DFT results

1. dried amorphous SiO2, with strained, exposed Si and 1.4 free OH per nm², C atom (bonded to 2 C and S) of intact adsorbed PhSH, coverage 0.69 per nm²: r2SCAN ΔSCF on r2SCAN+rVV10 geometries (remark: not checked against measurements; one small patch, and a learned potential made the glass; the surface is metastable, as it has a lower form) core-level C 1s binding-energy shift (relative to C bonded to 2 C and S in gaseous PhSH) 0.59 eV, initial-state part of the C 1s shift (relative to C bonded to 2 C and S in gaseous PhSH) 1.35 eV, final-state (screening) part of the C 1s shift (relative to C bonded to 2 C and S in gaseous PhSH) -0.76 eV